First-principles data

compound & symmetry & functional & isotropic aggregate VS [km s⁻¹] & ΘD (elastic) [K] & experiment \\
\hline
Al5P4As & I-4m2 & DFT (r2SCAN) & 4.378 & 525.6 & - \\
ordered Hf1.5Ti1.5MoGa2 & C2/m & SevenNet-0 (machine-learned potential) & 1.382 & 181.0 & - \\
Ba2SrCdS4 & P2/m & DFT-PBEsol & 2.193 & 243.1 & - \\
Ba3SrAsSe2I & Pm & PET-OMat-S+D3(BJ) (machine-learned potential) & 2.008 & 200.0 & - \\
Ag2CuSnS4 & Fmm2 & DFT (r2SCAN) & 1.842 & 220.7 & - \\
BaSrPdPtH8 & Cm & MACE-MPA-0 (machine-learned potential) & 1.746 & 241.9 & - \\
CaCdV2O7 & C2 & DFT (r2SCAN) & 2.826 & 387.6 & - \\
Mo & Fddd & DFT-PBEsol & 2.842 & 381.1 & Mo (Im-3m): transverse speed of sound = 3500 m/s (polycrystal); Mo (bcc, Im-3m): Debye temperature = 380 K (mean value) \\